First-principles data

Calculations on GaInPAs (space group Cm) (+1.5% equibiaxial strain in (001)) with PBE yield a lattice parameter a of 13.93 Å, a lattice parameter b of 4.189 Å, a c lattice constant of 7.104 Å, a mass per unit volume of 4.735 g/cm^3, an average distance from each atom to its closest neighbor of 2.484 Å and a shortest In–neighbor distance in the first coordination shell of 2.580 Å.